Simulation summary

PBEsol run on ordered MgSe₀.₅Te₀.₅ (I-42d), biaxial ε∥ = -1.2%, (001) plane (remark: without LO-TO splitting) finished: maximum zone-center phonon frequency (no LO-TO splitting) = 306 cm⁻¹
GLLB-SC run on CaHgSe2 (R-3m) finished: directionally averaged hole effective mass (harmonic mean) = 0.463 m0
r2SCAN run on PtAl₄Sn intermetallic (P4/mmm) finished: density = 5.912 g cm⁻³, mean nearest-neighbor separation = 2.590 Å, cell parameter a = 4.242 Å, lattice constant c = 6.582 Å, ⟨dNN⟩ (Sn site, 8-fold coordination) = 2.844 Å
PBEsol run on Pd6TeSe3 (R3) finished: polycrystalline longitudinal elastic wave velocity vl = 4.108 km s⁻¹, transverse acoustic velocity vT in polycrystalline form = 1.962 km s⁻¹, θD^el = 246.5 K
PBEsol run on Ti₄RhAg intermetallic (P4/mmm) finished: bulk modulus K = 146 GPa
r2SCAN run on ordered AgBS₀.₅TeSe₀.₅ (C2) finished: directionally averaged hole effective mass (harmonic mean) = 0.441 m0
r2SCAN run on scandium niobium vanadium silicide Sc₄NbV₃Si₄ (I-42m) finished: E_form = -0.69 eV/atom
vdW-DF-cx run on ordered CaCuSi₀.₅Ge₀.₅ (P-6m2) (remark: doubtful: it relaxed to a cell whose proportions differ from the given one's by over 8%) finished: DOS within ~0.2 eV of EF = 0.730 states/eV per atom
PET-OMAD-S (machine-learned potential) run on BaIn₂ intermetallic (Imma) finished: mean atomic volume = 31.3 Å^3/atom
HSE06 run on BaCaSnO4 (Cmcm), on the lattice of BaSrSnO4 finished: mean nearest-neighbor separation = 2.181 Å, ⟨dNN⟩ (Ca site, 9-fold coordination) = 2.801 Å
HSE06+D3(BJ) run on GeSbSe₃ (R-3) finished: mean atomic volume = 25.2 Å^3/atom
optPBE-vdW run on strontium selenide SrSe₂ (C2/m) (remark: doubtful: the k-mesh, or the interpolation on it, may be too coarse) finished: computed bandgap energy = 0.00 eV
WC run on ordered Mg₀.₇₅Zn₀.₂₅Te (P-43m) finished: mean atomic volume = 32.1 Å^3/atom
PBEsol run on TaNi₂Al intermetallic (Immm) finished: mean atomic volume = 13.0 Å^3/atom
rSCAN run on TiMoS₂Se₂ (P-6m2) (remark: doubtful: it includes the strain energy of another functional's geometry) finished: E_form = -1.06 eV/atom
PET-OMAD-S (machine-learned potential) run on AlIn3AsSb3 (Pmm2) finished: G_Hill = 21.08 GPa, VRH Young's modulus = 54.73 GPa, Hill-averaged Poisson ratio = 0.298, empirical Vickers hardness estimate = 3.183 GPa, polycrystalline longitudinal elastic wave velocity vl = 3.691 km s⁻¹, transverse acoustic velocity vT in polycrystalline form = 1.979 km s⁻¹
GFN1-xTB (tight binding) run on rhombohedral graphite (C) (R-3m), shear strain of +3.38% between the [1-100] and [11-20] directions finished: strain energy = 12.70 meV/atom, shearing stress = 14.09 GPa
r2SCAN run on ordered Hg₀.₇₅Zn₀.₂₅Te (Pm), -1.2% [100] uniaxial strain finished: mean atomic volume = 33.5 Å^3/atom
r2SCAN run on Sc₂SbAsO₆ (R3m) finished: directionally averaged hole effective mass (harmonic mean) = 1.822 m0
HSE06+D3 run on NOIF4 (I4cm), at 3 GPa finished: cell parameter a = 6.200 Å, density = 3.777 g cm⁻³, mean nearest-neighbor separation = 1.740 Å, ⟨dNN⟩ (I site, 4-fold coordination) = 2.012 Å
r²SCAN+rVV10 run on tungsten titanium molybdenum selenide W₂TiMoSe₈ (Pmm2), shear strain of +1.5% between the [010] and [100] directions finished: DOS within ~0.4 eV of EF = 0.293 states/eV per atom, strain energy = 0.192 meV/atom, shearing stress = 0.195 GPa
PBEsol run on ordered Sc₀.₂₅Al₀.₇₅N (R3m) (remark: without LO-TO splitting) finished: maximum zone-center phonon frequency (no LO-TO splitting) = 805 cm⁻¹
HISS run on Zr2Ti2GeSi (P4mm), +1% biaxial strain in the (001) plane finished: computed bandgap energy = 0.00 eV
PBEsol run on ordered Mg₀.₅Hg₀.₅Te (P-4m2) (remark: doubtful: two programs disagree under PBEsol) finished: c-axis κ_lat at 300 K = 1.280 W/(m K)
HSE06 run on chromium molybdenum iron silicide CrMo₂Fe₆Si₃ (Immm) finished: computed bandgap energy = 0.00 eV
r2SCAN run on Ba₂Cd₂Au₄ZnAg (C222) finished: DOS within ~0.4 eV of EF = 0.396 states/eV per atom, G_Hill = 12.56 GPa, VRH Young's modulus = 35.20 GPa, highest phonon frequency at q = 0 for the cell used in the calculation = 138.2 cm⁻¹, Hill-averaged Poisson ratio = 0.401, polycrystalline longitudinal elastic wave velocity vl = 2.780 km s⁻¹
HSE06 run on lithium oxide LiO (P4₂/mnm), +1.6% uniaxial deformation along [100], cell otherwise fixed finished: softest optical mode frequency at q = 0 (negative if unstable) = 141.9 cm⁻¹
r²SCAN+D3(BJ) run on titanium telluride TiTe₂ (P6₃mc), (0001)-plane biaxial strain: +4.5%, cell clamped out of plane finished: DOS within ~0.2 eV of EF = 0.475 states/eV per atom, strain energy = 29.78 meV/atom, mean biaxial stress (tension positive) = 3.668 GPa
LDA run on Mg3Y3ZnSi2 (P-62m) (remark: doubtful: it includes the strain energy of another functional's geometry) finished: E_form = -0.55 eV/atom
HSE06 run on HfAl₇ intermetallic (Fm-3m) finished: bulk modulus K = 94 GPa
r2SCAN run on Ga2PSb (P3m1), +1% uniaxial strain along [1-100] finished: avg. transverse strain εT = -0.207 %
PBEsol run on scandium iridium boride ScIr₃B₂ (P6/mmm) finished: mean atomic volume = 12.7 Å^3/atom